Within r²SCAN+rVV10, CsCuTe₄TlV (Cc) is found to have a ρ_calc of 5.95 g/cm³ and an E_coh of 3.29 eV atom⁻¹.

Within DFT-r2SCAN, Ag₇BiMg₈ (P4/mmm) is found to have a ρ_calc of 6.29 g/cm³, an energy above the convex hull of competing phases of 37 meV atom⁻¹, an E_coh of 2.44 eV atom⁻¹ and a DOS at the Fermi level of 0.27 per eV per atom.

O₆RbW₂ (Cmmm) was studied in DFT-r2SCAN, where its ρ_calc equals 6.89 g/cm³, its energy above the convex hull of competing phases equals 47 meV atom⁻¹, its E_coh equals 6.06 eV atom⁻¹ and its DOS at the Fermi level equals 0.13 per eV per atom.

Within DFT-PBEsol, Cs3Sc8Th3Se16 (R-3m) is found to have a ρ_calc of 5.72 g/cm³, an energy above the convex hull of competing phases of 34 meV atom⁻¹ and a DOS at the Fermi level of 0.43 per eV per atom.

Within DFT-r2SCAN, Ti7V2Os8Si2 (I4/mmm) is found to have a ρ_calc of 12.44 g/cm³, an energy above the convex hull of competing phases of 81 meV atom⁻¹, an E_coh of 6.81 eV atom⁻¹ and a DOS at the Fermi level of 0.23 per eV per atom.

Within HSEsol, AlCd₁₅PTe₃₁Zn₁₆ (P1) is found to have a ρ_calc of 5.75 g/cm³ and an energy above the convex hull of competing phases of 28 meV atom⁻¹.

Pd₈TiZn₇ (P4/mmm) was studied in DFT-r2SCAN, where its ρ_calc equals 9.98 g/cm³, its E_coh equals 3.57 eV atom⁻¹ and its DOS at the Fermi level equals 0.381 per eV per atom.

Within DFT-r2SCAN, O₃SbTl (P2₁3) is found to have a ρ_calc of 8.39 g/cm³, an energy above the convex hull of competing phases of 56 meV atom⁻¹ and an E_coh of 3.94 eV atom⁻¹.

Bi₄Cu₄O₄S₅ (P4/mmm) was studied in r²SCAN+rVV10, where its ρ_calc equals 7.60 g/cm³, its energy above the convex hull of competing phases equals 63 meV atom⁻¹, its E_coh equals 3.87 eV atom⁻¹ and its DOS at the Fermi level equals 0.25 per eV per atom.

Within r²SCAN+rVV10, AlAs₆Ga₃In₂ (P1) is found to have a ρ_calc of 5.22 g/cm³, an energy above the convex hull of competing phases of 10 meV atom⁻¹ and an E_coh of 3.47 eV atom⁻¹.

Within r²SCAN+rVV10, MgMo₃S₄ (P1̄) is found to have a ρ_calc of 5.01 g/cm³, an energy above the convex hull of competing phases of 10 meV atom⁻¹ and an E_coh of 5.00 eV atom⁻¹.

Within r²SCAN+rVV10, F₃₂Ge₇Hf₄Mo (Pm) is found to have a ρ_calc of 4.70 g/cm³, an energy above the convex hull of competing phases of 122 meV atom⁻¹ and an E_coh of 5.01 eV atom⁻¹.

Na2RuRhGa4 (P4/mmm) was studied in DFT-PBEsol, where its ρ_calc equals 6.38 g/cm³, its energy above the convex hull of competing phases equals 145 meV atom⁻¹ and its DOS at the Fermi level equals 0.36 per eV per atom.

wurtzite BP (P6₃mc) was studied in DFT-r2SCAN, where its ρ_calc equals 2.97 g/cm³, its energy above the convex hull of competing phases equals 14 meV atom⁻¹ and its E_coh equals 5.26 eV atom⁻¹. Experiment gives BP (F-43m) a cohesive energy of 229 kcal/mol (four-coordinate structure). Experiment gives BP (cubic, F-43m) a density of 2.97 g/cm³ (theoretical density).

Mn4SiSe8 (F-43m) was studied in DFT-r2SCAN, where its ρ_calc equals 5.15 g/cm³, its E_coh equals 3.55 eV atom⁻¹ and its DOS at the Fermi level equals 0.44 per eV per atom.

Within DFT-r2SCAN, Al₁₇C₁₈WZr₃₆ (P6̄m2) is found to have a ρ_calc of 5.52 g/cm³, an energy above the convex hull of competing phases of 78 meV atom⁻¹, an E_coh of 6.41 eV atom⁻¹ and a DOS at the Fermi level of 0.37 per eV per atom.